| compound | case | functional | computed band gap [eV] |
|---|---|---|---|
| Al$_4$N$_3$Cl$_3$ | sheet, on the lattice of Ga4N3Cl3 | HSE06@PBE | 4.25 |